First-principles data

## interfacial Al in the Mo(110)/SiO2(0001) coincidence interface (crystalline SiO2, α-quartz structure, O-terminated), one solute atom per 1.19 nm², matched at 17:6 surface cells, rotated by 4.7°, SiO2 strained by -0.9% and -4.3%
RPBE results
remark: the same calculation in r2SCAN missed its lab check; an idealized interface, with no sites tried inside the SiO2; the partner has distorted; the conductor would break within itself first; the fracture surfaces are metastable; the bare oxygen-rich face may have a lower form
free-surface minus interface segregation energy per solute atom (Rice-Wang, negative = embrittling), with the solute on the Mo fracture surface: -0.17 eV

## bromine–yttrium neutral-atom pair in isolation, lowest electronic state found, spin-unrestricted
scalar-relativistic r2SCAN results
⟨S²⟩ at 0.3 Å: 2.00
⟨S²⟩ at 0.35 Å: 2.00
⟨S²⟩ at 0.4 Å: 2.00
⟨S²⟩ at 0.45 Å: 2.00
⟨S²⟩ at 0.5 Å: 0.00
⟨S²⟩ at 0.6 Å: 0.00

## bare NiSi (010) substrate (Pnma axes, b < a, c), surface Si atom (bonded to 4 Ni and Si, and to F of the adsorbate; 0.1 Å above the adsorbate-free surface's top heavy atom; one of 3 alike) beside reacted SF6 (split into F3S (on Ni) and 3 × F (on Si)), coverage 0.89 per nm²
PBEsol ΔSCF on r2SCAN+rVV10 geometries results
remark: its lab check passed, but had no case like this; the thin slab distorts; the surface is metastable, as it has a lower form; other products may be lower
Si 2p3/2 core-level binding energy (CLBE, Fermi-level reference, aligned to one measured peak): 100.19 eV
Si 2p3/2 binding energy shift relative to the substrate peak: 0.43 eV

## the reaction cyclo[CH(SiCl)CHCHCHCH]* → cyclo[CH(Si)CHCHCHCH]* + Cl* on Si-terminated TaSi2(10-12)
optB88-vdW//rev-vdW-DF2 results
remark: not checked against measurements
ΔE of reaction with adsorbates at infinite separation: -0.45 eV

## polar orthorhombic (space group No. 29) Hf0.5Zr0.5O2 with Sc on 6.25% of cation sites, compensating V_O on 1.56% and uncompensated V_O on 3.12% of O sites, stress-free, one quasi-random Hf15Zr15Sc2O61 cell, uniform polarization reversal with the polar and spacer layers swapping roles
DFT (LDA) results
remark: the same calculation in r2SCAN+rVV10 missed its lab check; real films switch at far lower fields
E_c,int from the path's maximum slope, forward direction: 10.4 MV/cm
E_c,int from the path's maximum slope, backward direction: 6.2 MV/cm

## the gas-phase dissociative electron attachment e⁻ + CH2F → CH2⁻ + F
r2SCAN-D4//ωB97X-D3(BJ) results
remark: not checked against measurements
E_th (thermochemical, 0 K): 4.55 eV

## Lu4C7 (P2_1/c), r2SCAN structure, axes a < c < b
LAK + Boltzmann transport with a constant mean free path results
remark: the same calculation in r2SCAN missed its lab check; its Fermi surface is small, so slight doping could change this greatly; it has a gap, or nearly one, in some functional, so may be no metal; the mean Hall coefficient's sign depends on the scattering that is assumed; so anisotropic that a polycrystal's value can lie far from the mean
ordinary R_H at 295 K (low-field limit, directional average, negative if electron-like): 22.5 ×10⁻¹⁰ m³/C

## amorphous indium gallium zinc oxide with an atomic ratio of In:Ga:Zn = 1:4:1, H atom (neighbours Ga at 1.55 Å (which has 3 O), Zn at 1.71 Å (4 O); nearest O at 2.22 and 2.59 Å) at interstitial H (charge -1; as H on metal; nearest metals Ga at 1.5 Å, Zn at 1.7 Å, Ga at 2.9 Å, Ga at 3.3 Å and Ga at 3.4 Å)
DFT-r2SCAN results
remark: such values missed their lab check, which had only other elements; a learned potential made the glass; usually not the lowest form at this charge
²H quadrupole coupling constant C_Q: 0.098 MHz
quadrupolar asymmetry: 0.22

## 3C-SiC (F-43m) with Bi on 0.926% of the Si sites (4.5×10²⁰ cm⁻³), periodic array of neutral dopants, at the undoped r2SCAN lattice, no spin-orbit coupling
TASK on r2SCAN geometries results
remark: the same calculation in HSE06 missed its lab check
ε_F − ε_v: 2.307 eV
electron Drude effective mass: 0.310 m_0
unscreened free-carrier plasma energy: 1.41 eV

## α-cristobalite SiO2(101) with 2.4 OSiMe3 and 2.4 OH per nm², recoil ejection of CH3 from the surface, kick along the outward normal to the group CH3 as a whole, which has 1 C-Si bond to the surface and whose C lies 1.00 Å below the highest atom, 1.63 nm² cell at 0 K, one trajectory after a recoil of 5.055 eV
r2SCAN molecular dynamics results
vertical displacement of CH3 at 108.26 fs: 3.51 angstrom

## interstitial O in amorphous In-Zn oxide (In:Zn = 1:5), at a site where it rests at charge 0 as a peroxide ion, with O bonded to In at 2.16 Å, In at 2.21 Å, and O bonded to Zn at 1.97 Å, Zn at 2.00 Å
HISS results
remark: a learned potential made the glass; not checked against measurements, and a related check on crystals missed; a single hole may be bound too weakly; one site in one model; a lower form of another sort isn't counted
E_CBM - E(0/-): 0.89 eV
E_CBM - E(-/2-): 1.51 eV
acceptor ionization energy (0/-): 1.97 eV
E(-/2-) - E_VBM: 1.35 eV

## hexagonal GaN, point defect Cu_{Ga}, charge -1, spin 1/2, about Cs symmetry, nucleus: Cu with 4 N at 1.96 to 2.05 Å, part of the defect and with the most spin
DD-PBE0 on HSE06 geometries results
remark: transition-metal guests' couplings missed their lab check; much of the isotropic part may be the PAW potential's error; the orbital term is left out, and may be large
isotropic ⁶³Cu HFCC: -193 MHz

## L12 Al3Sc(111) / 7 atomic planes of N-terminated rock-salt TiN(111) / L12 Al3Sc(111) junction, listed from the bottom up, matched at 1:4:1 surface cells, strained by up to 2.3%, close-packed rows parallel, the two leads aligned
LAK + Landauer transport results
remark: the same calculation in r2SCAN missed its lab check on sharp joins of pure metals; an idealized interface
specific resistance (resistance × area): 5.05 fΩ m²
electron reflection coefficient R (mean): 73.1 %
G/A (Landauer): 0.1448 ×10¹⁵ S/m²

## O vacancy holding two H in amorphous In-Ga-Zn oxide (In:Ga:Zn = 3:1:2), mean over sites
r2SCAN + transition-state theory results
remark: a learned potential made the glass; not checked against measurements; in r2SCAN it would probably ionise first at some sites
log10 rate constant (s⁻¹) at 100 °C for M–H → M′–H transfer over the lowest barrier, q = 0: 1.9
log10 rate constant (s⁻¹) at 250 °C for M–H → M′–H transfer over the lowest barrier, q = 0: 4.9
log10 rate constant (s⁻¹) at 400 °C for M–H → M′–H transfer over the lowest barrier, q = 0: 6.6

## reaction Ru(MeCp)2(g) + 6 N2H4(g) → Ru(s) + 12 HCN(g) + 13 H2(g)
ωB97M(2) with measured sublimation enthalpies results
remark: the same calculation in ωB97M-V missed its lab check
ΔH_r at 298 K: 9.77 eV

## amorphous indium gallium zinc oxide with an atomic ratio of In:Ga:Zn = 1:2:1, O atom (neighbours Ga at 1.86 Å (which has 4 O), Zn at 1.99 Å (4 O), In at 2.24 Å (5 O)), defect-free, quenched sample 3, 1 eV broadening, energy scale calibrated to ZnO's measured peak
LAK with a full core hole on r2SCAN geometries results
remark: not checked against measurements; a learned potential made the glass
O K-edge σ_abs at peak 1 of 2: 1.20 Mb
σ_abs at O K-edge peak 2 of 2: 0.77 Mb

## cubic GaP, point defect B_{P}
DFT-r2SCAN results
r_min(B–Ga), charge state q = -1: 2.07 angstrom
distance of the B atom from the lattice site, charge -1: 0.01 angstrom
r_min(B–Ga), charge state q = -2: 2.07 angstrom
distance of the B atom from the lattice site, charge -2: 0.03 angstrom

## zinc-blende SiGe, point defect Pt_{Si}, an ordered alloy, in its lowest form at each charge
DFT-HSE06 results
remark: the same atoms are lower as another defect; the spin is unsure; not checked against measurements
defect level E(0/-1) − E_v, hydrostatic strain with ΔV/V₀ = -1.5%: 0.775 eV
defect level E(0/-1) − E_v, hydrostatic strain with ΔV/V₀ = +1.5%: 0.765 eV
charge transition level ε(0/-1) relative to the VBM at -2% biaxial strain in the (001) plane, most favorable defect orientation: 0.798 eV
charge transition level ε(0/-1) relative to the VBM at +2% biaxial strain in the (001) plane, most favorable defect orientation: 0.509 eV
ε(0/-1) − E_VBM for the lowest-energy orientation under [110] uniaxial stress at -1% strain: 0.725 eV
ε(0/-1) − E_VBM for the lowest-energy orientation under [110] uniaxial stress at +1% strain: 0.699 eV

## beryllium–cobalt neutral-atom pair in isolation, lowest electronic state found, head-on collision, by centre-of-mass energy
scalar-relativistic MP2 results
remark: not checked against measurements; less sure, as one determinant describes the pair poorly; far from CCSD(T), as second order isn't enough
r_min at 1 eV: 1.430 angstrom

## TiN(100) (bare) versus OH-terminated a-SiO2 at 4.1 per nm², initial uptake of (2,4-dimethylpentadienyl)(ethylcyclopentadienyl)ruthenium after the inhibitor aniline (100 Pa; a layer with a one-molecule gap in each cell wherever it stays), precursor at 10 Pa
transition-state theory on optB88-vdW//r2SCAN+rVV10 (no better than guessing on published processes) results
remark: r2SCAN+rVV10 missed its lab check on sticking probabilities; first steps on ideal surfaces, not a film's selectivity; one patch of a glass that a learned potential made; the slab has a lower form; this approach missed its lab check on selectivity; uptake on SiO2 is rough; uptake on TiN(100) is rough
log₁₀ of the uptake-rate ratio of TiN(100) to SiO2 at 250 °C: -33.1
log₁₀ of the uptake-rate ratio of TiN(100) to SiO2 at 350 °C: -28.8

## the reaction SiClOH* → OH* + SiCl* on Si-terminated Mo3Si(110)
rev-vdW-DF2 results
O-Si separation at the saddle point for the dissociating bond: 2.27 angstrom
imaginary frequency of the transition state (magnitude, rigid slab): 106 1/cm
net atomic Bader charges summed over the adsorbate in the transition state: -0.80 e
zero-point energy contribution to the forward activation barrier: -0.03 eV

## freestanding HfO2 membrane with (110) faces and 4 cation layers, derived from the tetragonal P42/nmc polymorph, indexed on a 3.6 × 3.6 × 5.2 Å cell, bare, held to its symmetry
r2SCAN+rVV10 results
remark: not checked against measurements; keeps its phase only while its symmetry is held
mean cation–anion bond length in cation layer 1 (numbered from the surface, average of the two faces): 2.072 angstrom
mean cation–anion bond length in cation layer 2 (numbered from the surface, average of the two faces): 2.134 angstrom

## Nb2CP MAX phase, r2SCAN structure
r2SCAN with spin–orbit coupling + Boltzmann transport with a constant mean free path results
remark: the same calculation in r2SCAN missed its lab check
normal Hall coefficient at 295 K (low field along a, negative for n-type conduction): -1.31 ×10⁻¹⁰ m³/C
ordinary part of the weak-field Hall coefficient at 295 K for H//c (R_H < 0 if electron-like): -1.11 ×10⁻¹⁰ m³/C
ordinary R_H at 295 K (low-field limit, directional average, negative if electron-like): -1.24 ×10⁻¹⁰ m³/C

## gas-phase reaction Ga(iPr)3 + HF → Ga(iPr)2F + C3H8
PBE0-D3(BJ) results
magnitude of the imaginary frequency at the transition state: 694 1/cm
interatomic distance between fluorine and hydrogen in the transition state, for the bond that breaks: 1.094 angstrom
interatomic distance between gallium and carbon in the transition state, for the bond that breaks: 2.155 angstrom
R_TS(C-H) for bond formation: 1.508 angstrom
R_TS(Ga-F) for bond formation: 2.160 angstrom

## InGaZnO4 (amorphous, quench rate = 270 K/ps), O atom (neighbours Ga at 1.98 Å (which has 5 O), In at 2.07 Å (4 O), In at 2.08 Å (5 O); 3.18 Å from the defect) at an O vacancy (charge +2; the missing O was bonded to 2 In, 1 Ga and 1 Zn; nearest metals In at 2.3 Å, Zn at 2.5 Å, In at 3.0 Å, Ga at 3.3 Å and Ga at 3.4 Å)
HSE06 ΔSCF on r2SCAN geometries results
remark: not checked against measurements; a learned potential made the glass; includes a lasting rearrangement of the glass; without the cell's charged background, about 0.2 eV higher per unit of positive charge
O 1s binding energy relative to the average for oxygen in the defect-free film: -0.01 eV

## the gas-phase dissociation FeCpCl⁻ → FeCl⁻ + Cp
ωB97M-V//ωB97X-D3(BJ) results
remark: not checked against measurements
dissociation energy at 0 K: 3.42 eV

## dmap adsorbed on Si-terminated NiSi2(111), dmap: 1-dimethylamino-2-propoxide
RPBE//rev-vdW-DF2 results
remark: the same calculation in rev-vdW-DF2 missed its lab check
formation energy ΔE_f with respect to gaseous CH4, H2O, NH3 and H2: 5.08 eV

## ionization of [Co(NH3)(H2O)5]²⁺ in water to H⁺ and the conjugate base [Co(NH3)(OH)(H2O)4]⁺
r2SCAN-D4/SMD//B3LYP-D4 with no outer waters and a literature proton hydration energy results
remark: the same calculation in ωB97M-V/SMD missed its lab check; the method's mean absolute error on like measurements is 4.0 log units; a structure keeps a stray imaginary mode
pKa (25 °C): 8.9

## BaAg5 (P6/mmm), r2SCAN structure
PBEsol + Boltzmann transport with a constant relaxation time results
remark: the same calculation in r2SCAN missed its lab check on Hall coefficients for a constant mean free path; a component's sign depends on the scattering that is assumed; so anisotropic that a polycrystal's value can lie far from the mean
normal Hall coefficient at 295 K (low field along a, negative for n-type conduction): 0.635 ×10⁻¹⁰ m³/C
ordinary part of the weak-field Hall coefficient at 295 K for H//c (R_H < 0 if electron-like): -5.24 ×10⁻¹⁰ m³/C
ordinary R_H at 295 K (low-field limit, directional average, negative if electron-like): -1.32 ×10⁻¹⁰ m³/C

## decomposition of surface-bound SiI3CH3 to surface-bound CH3 and SiI3 on silicon-terminated tetragonal WSi2(112)
harmonic transition-state theory on RPBE//rev-vdW-DF2 results
remark: only an estimate, as no saddle converged
common logarithm of the rate constant of the back reaction in s⁻¹ per site, at 300 °C and unit coverages: -10.4
log₁₀ of the surface reaction probability per collision from the gas phase at 300 °C: -19.1

## SiBr2I2(ads) on TiSi(210) (Si-term., b < c < a)
rev-vdW-DF2 results
remark: an adsorbate has partly split; some starts fell apart, so it may be short-lived
d_min(Si_ads-Si_surf): 2.47 angstrom
closest Br(ads)–Ti(surf) contact: 2.64 angstrom
closest I(ads)–Ti(surf) contact: 2.89 angstrom
closest I(ads)–Si(surf) contact: 3.12 angstrom
d_max(Br-Si) within the adsorbate: 2.45 angstrom
d_max(Si-I) within the adsorbate: 3.01 angstrom

## NH2/NH-terminated a-Si3N4 (4.3 NH2 nm⁻², 4.3 NH nm⁻²), C atom (bonded to 3 H and Al; one of 2 alike) of intact adsorbed AlMe2Cl, coverage 0.86 per nm²
r2SCAN on r2SCAN+rVV10 geometries results
remark: one small patch, and a learned potential made the glass; the surface is metastable, as it has a lower form
atoms-in-molecules (AIM) charge on C in the ground state: -0.69 e
Bader charge on core-ionised C, counting the hole's positive charge: -1.35 e
number of electrons gained by the adsorbate on core-hole formation from Bader analysis, which overestimates the charge transfer: 0.08
peak-to-peak variation of the initial-state carbon 1s shift among like atoms: 0.13 eV